Computed values

WMoGe2Si2 (Amm2), neutral vacancy on the Mo sublattice (V_Mo), 36 atoms per supercell, pure elements as reference
functional: GGA-PBEsol
formation energy: 2.8 eV

Ru3P2 (P-3m1), neutral Ru antisite on the P site (Ru_P), in the phosphorus-rich limit, using a cell of 30 atoms
functional: HSE
remark: doubtful: it includes the strain energy of another functional's geometry
formation energy: 5.5 eV

VMo2TaS8 (P-6m2), neutral Ta-on-Mo antisite, 36-atom cell, from the pure elements
functional: HSE06+D3(BJ)
remark: doubtful: it includes the strain energy of another functional's geometry
formation energy: -0.9 eV

In5GaSb6 (P2), neutral Sb vacancy (next to 1 Ga and 3 In), 24-atom cell, from the pure elements
functional: r²SCAN
formation energy: 2.5 eV

In7N6As (P1), neutral N vacancy (site 3 of 6), 28-atom cell, from the pure elements
functional: GGA-PBEsol
formation energy: 1.3 eV

Na2ZnGeO4 (Pc), neutral O self-interstitial (O_i), 32 atoms per supercell, pure elements as reference
functional: DFT-LDA
remark: doubtful: it includes the strain energy of another functional's geometry
formation energy: 1.0 eV

Hg2Zn2SeTe3 (P3m1), neutral vacancy on the Zn sublattice (V_Zn) (site 2 of 2), 32 atoms per supercell, pure elements as reference
functional: GGA-PBEsol
formation energy: 2.0 eV

β-LiFePO4, neutral P antisite on the Li site (P_Li), 28 atoms per supercell, pure elements as reference
functional: r²SCAN+rVV10
remark: doubtful: it includes the strain energy of another functional's geometry
formation energy: 7.4 eV

SrPd2Ga3 (P6/mmm), neutral Sr vacancy, 36-atom cell, from the pure elements
functional: r²SCAN
formation energy: 3.3 eV

Ta2Pd (Fmmm), neutral vacancy on the Ta sublattice (V_Ta), in the tantalum-rich limit, using a cell of 27 atoms
functional: r²SCAN
formation energy: 2.8 eV

YFeSi (P4/nmm), neutral vacancy on the Y sublattice (V_Y), 24 atoms per supercell, pure elements as reference
functional: GGA-PBEsol
formation energy: 3.6 eV

La2Ir4ZnGe3 (P-4m2), neutral N interstitial, 30-atom cell, from the pure elements
functional: r²SCAN
formation energy: 0.9 eV

Sc2HfRu3 (P4/mmm), neutral vacancy on the Sc sublattice (V_Sc), 24 atoms per supercell, pure elements as reference
functional: GGA-PBEsol
formation energy: 5.3 eV

Sc3CoAl5 (Amm2), neutral Co self-interstitial (Co_i), 36 atoms per supercell, pure elements as reference
functional: PET-OMat-S (machine-learned potential)
formation energy: 0.5 eV

LiCa2RuO6 (P2_1/c), neutral Ru antisite on the Li site (Ru_Li), 40 atoms per supercell, pure elements as reference
functional: r²SCAN
formation energy: -1.8 eV

AgGeAsO5 (C2/c), neutral vacancy on the Ag sublattice (V_Ag), 32 atoms per supercell, pure elements as reference
functional: DFT-LDA
remark: doubtful: it includes the strain energy of another functional's geometry
formation energy: 0.6 eV

RbKAuSb (Ama2), neutral vacancy on the K sublattice (V_K), 32 atoms per supercell, pure elements as reference
functional: r²SCAN+D3(BJ)
formation energy: 1.7 eV

Sc3Cu2Al (P4/mmm), neutral Al antisite on the Cu site (Al_Cu), 24 atoms per supercell, pure elements as reference
functional: GGA-PBEsol
formation energy: -0.2 eV

Mg6La2Si3 (P31m), neutral vacancy on the Mg sublattice (V_Mg) (7-fold site), 66 atoms per supercell, pure elements as reference
functional: GGA-PBEsol
formation energy: 1.5 eV

CaRh2Ge2 (I4/mmm), neutral vacancy on the Ge sublattice (V_Ge), 25 atoms per supercell, pure elements as reference
functional: r²SCAN
formation energy: 3.1 eV

TiRuAl2 (F-43m), neutral vacancy on the Al sublattice (V_Al) (next to 4 Al and 4 Ti), 32 atoms per supercell, pure elements as reference
functional: SevenNet-l3i5 (machine-learned potential)
formation energy: -0.2 eV

CdHg2STe2 (C2), neutral vacancy on the Cd sublattice (V_Cd), 24 atoms per supercell, pure elements as reference
functional: r²SCAN
formation energy: 2.6 eV

CuNi5Te8 (I-4m2), neutral vacancy on the Ni sublattice (V_Ni) (4-fold site), 28 atoms per supercell, pure elements as reference
functional: DFT-LDA
remark: doubtful: it includes the strain energy of another functional's geometry
formation energy: 0.2 eV

CsMnBiCl6 (P312), neutral Bi interstitial, 27-atom cell, from the pure elements
functional: HSE
remark: doubtful: it includes the strain energy of another functional's geometry
formation energy: 2.1 eV

SnSi6C (P1), neutral C vacancy, 32-atom cell, from the pure elements
functional: PET-OMat-S (machine-learned potential)
formation energy: -0.5 eV

Cs4Sb2O5 (Cm), neutral vacancy on the Sb sublattice (V_Sb) (site 2 of 2), 44 atoms per supercell, pure elements as reference
functional: HSE
remark: doubtful: it includes the strain energy of another functional's geometry
formation energy: 7.0 eV

Hf6ZrCN6 (R3m), neutral Hf vacancy (site 3 of 6), 42-atom cell, from the pure elements
functional: PET-OMAD-S (machine-learned potential)
formation energy: 2.8 eV

TaSn3S4Se4 (P2/m), neutral vacancy on the S sublattice (V_S) (next to 3 Sn), 24 atoms per supercell, pure elements as reference
functional: DFT-LDA
remark: doubtful: it includes the strain energy of another functional's geometry
formation energy: 1.9 eV

SrPbTi2O6 (C2/m), neutral Ti antisite on the Sr site (Ti_Sr), 40 atoms per supercell, pure elements as reference
functional: r²SCAN+rVV10
formation energy: 1.8 eV

Ba2PdCu3Sb4 (P-4m2), neutral vacancy on the Sb sublattice (V_Sb) (site 1 of 3), 30 atoms per supercell, pure elements as reference
functional: GGA-PBEsol
remark: doubtful
formation energy: 1.1 eV

Ca2Pt3AuGe4 (P-4m2), neutral Au interstitial, 30-atom cell, from the pure elements
functional: HSE
remark: doubtful: it includes the strain energy of another functional's geometry
formation energy: 1.8 eV

Ti6Rh7Al16 (Fm-3m), neutral Ti vacancy, 29-atom cell, from the pure elements
functional: PET-OMat-S (machine-learned potential)
formation energy: 2.1 eV